{"compound": "amorphous HfO2 with 6.7 OH per nm²", "system": "MoOCl4 adsorbed, 1.19 nm² cell", "method": "r²SCAN+rVV10", "remark": "includes a rearrangement of the surface; one patch of a glass that a learned potential made", "supercell dipole moment change due to adsorption, positive when the positive end points to the vacuum [e Å]": -0.43, "zero-point correction to the adsorption energy, ΔE_ZPE [eV]": 0.02}
{"compound": "Al3YN4", "space_group": "Cm", "system": "B_Al, an ordered alloy, on the 2a site with 4 N neighbours at a mean 1.92 Å, with the pure elements as reservoirs", "method": "rev-vdW-DF2 with HSE06 band edges", "remark": "not checked against measurements", "formation energy (EF = Eg/2) [eV]": 1.82, "favored charge state for the Fermi level at the gap center [e]": 0.00}
{"compound": "aqueous conversion of [Zn(C2O4)2(H2O)]²⁻ (trigonal bipyramidal, singlet, ligand bound by 4 carboxyl O) to [Zn(C2O4)2(H2O)2]²⁻ (octahedral, singlet, ligand bound by 4 carboxyl O)", "system": "balanced by liquid water; ligand, in any protonation state: oxalate", "method": "PBE0-D3(BJ)/SMD//B3LYP-D4 with no outer waters", "remark": "not checked against measurements", "change in standard Gibbs free energy at 25 °C [kJ mol⁻¹]": 9.8}
{"compound": "HexSH adsorbed on hydroxylated monoclinic ZrO2(-111), with 4.5 bridging OH per nm²", "system": "coverage 0.75 per nm², intact", "method": "r²SCAN+rVV10", "remark": "at best metastable, as a reacted form is lower in r2SCAN+rVV10", "shortest adsorbate–surface S–Zr distance [angstrom]": 2.91, "shortest hydrogen bond donated by the adsorbate's S-H group, H···O distance [angstrom]": 2.26}